{"compound": "NaLiSc₂Te₄", "space_group": "P4/mmm", "system": "Br_Te center (next to 2 Na and 4 Sc), doped with 25% bromine", "method": "PBE", "remark": "doubtful", "density of states within about 0.4 eV of the Fermi level [states/eV per atom]": 0.353}
{"compound": "TiW₇", "space_group": "Cmmm", "system": "Ta_W center (site 1 of 4), doped with 7.14% tantalum", "method": "PBEsol", "density of states within about 0.4 eV of the Fermi level [states/eV per atom]": 0.598}
{"compound": "α-titanium aluminum carbide 312", "system": "B_C center, doped with 25% boron", "method": "r2SCAN", "density of states within about 0.4 eV of the Fermi level [states/eV per atom]": 0.422}
{"compound": "LaZn₃Si₂", "space_group": "P6/mmm", "method": "PBEsol", "density of states within about 0.4 eV of the Fermi level [states/eV per atom]": 0.409}
{"compound": "NaTlIn₂C₂", "space_group": "P6̄m2", "method": "WC", "density of states within about 0.4 eV of the Fermi level [states/eV per atom]": 0.235}
{"compound": "Hf₂TiNbN₄", "space_group": "Pmn2₁", "method": "RPBE", "density of states within about 0.4 eV of the Fermi level [states/eV per atom]": 0.360}
{"compound": "NbW₃Se₈", "space_group": "P6̄m2", "system": "S_Se center (site 2 of 4), substitution level 1/24", "method": "rVV10", "density of states within about 0.4 eV of the Fermi level [states/eV per atom]": 0.257}
{"compound": "Hf₄CN₂", "space_group": "I4̄m2", "system": "Sn_Hf center (4-fold site), substitution level 1/20", "method": "r2SCAN", "density of states within about 0.4 eV of the Fermi level [states/eV per atom]": 0.400}
{"compound": "TiNbN₂", "space_group": "Pmm2", "method": "WC", "density of states within about 0.4 eV of the Fermi level [states/eV per atom]": 0.558}
{"compound": "ordered Hf₀.₂₅Ti₀.₇₅Si", "space_group": "Pm", "system": "Al_Si center (site 1 of 4), doped with 12.5% aluminum", "method": "PBEsol", "density of states within about 0.4 eV of the Fermi level [states/eV per atom]": 0.440}
{"compound": "Sr₂CuO₂I₂", "system": "La_Sr center in a sheet, doped with 25% lanthanum", "method": "PBEsol", "density of states within about 0.4 eV of the Fermi level [states/eV per atom]": 0.088}
{"compound": "GaAl₂As₃", "space_group": "Immm", "system": "Si_Al center, doped with 25% silicon", "method": "MS2", "density of states within about 0.4 eV of the Fermi level [states/eV per atom]": 0.368}